Task: estimate the r2SCAN meta-GGA result for cupric tungstate (CuWO₄) in P1̄ (at 300 kelvin).
Answer: κ_L,a 5.2 W/m-K, LTC along the b-axis 4.7 W/m-K and lattice part of the thermal conductivity along c 5.1 W/m-K

Task: estimate the r2SCAN meta-GGA result for Nd(HCO2)3 in R3m.
Answer: band center of the strongest IR absorption 1598 cm-1, I_IR of the strongest band 4089 km/mol, total intensity of the IR-active modes 7258 km/mol and highest LO frequency of the IR-active modes 3041 cm-1

Task: estimate the r2SCAN meta-GGA result for ordered Hf₀.₅Zr₀.₅O₂ in I4₁/a (at 300 kelvin).
Answer: 100 × F_cubic/F_harmonic at classical thermal displacements 13, 100 × τ_4ph⁻¹/τ_total⁻¹ for heat-carrying modes 14 and coherence contribution to lattice thermal conductivity in percent 22

Q: What does r2SCAN meta-GGA give for SrAuO₂ in C2/m?
A: The highest LO frequency of the IR-active modes is 643 cm-1.